self-trapped holes (a peroxide at charge +2) in amorphous In-Ga-Zn oxide (In:Ga:Zn = 1:4:1) / DD-PBE0 (remark: a learned potential made the glass; not checked against measurements, and a related check on crystals missed) / site-to-site standard deviation of the +2/0 thermodynamic transition level (sites at the valence band edge): 0.23 eV / standard deviation among valence-band-edge sites of the +2/0 charge-state transition level referenced to the valence band maximum: 0.25 eV